DFT results

Task: estimate the r2SCAN+rVV10 result for 1L MoSe$_2$ on a Cr(110) electrode.
Answer: work of separation without relaxation 1.631 J/m2, out-of-plane spacing between the 2D layer and the electrode 2.296 Å, contact work function 5.120 eV and vacuum level shift on adding the 2D layer -0.600 eV

Task: estimate the r2SCAN+rVV10 with HSE06 band edges result for F-43m AlAs(110) on P42/nmc HgI2(001).
Answer: VBM of AlAs relative to HgI$_2$ 0.68 eV and CBM of AlAs relative to HgI$_2$ 0.89 eV

Q: What does r2SCAN+rVV10 give for the interface between Cu(111) and zircon-structured HfSiO$_4$(100)?
A: The vertical distance across the interface is 1.92 Å.

Q: What does r2SCAN+rVV10 with HSE06 band edges give for PtCoO$_2$(0001) deposited on CdO(100) (remark: this method failed a lab check: a barrier's change between two metals on one substrate)?
A: The barrier height Φ$_{Bn}$ is -1.23 eV and the barrier height Φ$_{Bp}$ is 2.11 eV.

Q: What does r2SCAN with HSE06 band edges give for Ge(100) contacted by ZrGa$_2$ (remark: this method failed its lab check)?
A: The barrier height Φ$_{Bn}$ is 0.47 eV and the barrier height Φ$_{Bp}$ is 0.18 eV.

Q: What does r2SCAN with hybrid band edges give for amorphous Si0.8Ta0.2O2.1 on GaSb (remark: a learned potential made the glass; this method failed its lab check)?
A: The conduction band offset (CBO, Si$_{0.8}$Ta$_{0.2}$O$_{2.1}$ relative to GaSb) is 2.719 eV and the valence band offset (VBO, hole barrier) is 5.01 eV.

Task: estimate the HSE06 + SOC result for a Zn$_{0.375}$Mg$_{0.625}$Se$_{0.375}$Te$_{0.625}$/In$_{0.75}$Al$_{0.125}$Ga$_{0.125}$As$_{0.75}$Sb$_{0.25}$ heterostructure, pseudomorphic on InAs(110) (remark: this method failed a lab check: barrier for electrons).
Answer: CBM of In$_{0.75}$Al$_{0.125}$Ga$_{0.125}$As$_{0.75}$Sb$_{0.25}$ relative to Zn$_{0.375}$Mg$_{0.625}$Se$_{0.375}$Te$_{0.625}$ -1.126 eV

Q: What does r2SCAN with hybrid band edges give for a B$_{0.8}$Al$_{0.2}$O$_{1.5}$/1L WS$_2$ gate stack (remark: a learned potential made the glass; this method failed its lab check)?
A: The conduction band offset (CBO, B$_{0.8}$Al$_{0.2}$O$_{1.5}$ relative to WS$_2$) is 3.099 eV and the valence band offset (VBO, hole barrier) is 4.127 eV.